[r2SCAN+rVV10] HfCl4 adsorbed on fluorinated wurtzite ZnO(0001), with 5.6 bridging F per nm², adsorbed without dissociation, 0.92/nm² (remark: the slab has an unscreened polarization field; a bond of the surface opens): shortest Cl-Zn bond length between adsorbate and surface = 2.33 Å, shortest Hf-F bond length between adsorbate and surface = 2.05 Å, largest Hf-Cl bond length change upon adsorption = 0.310 Å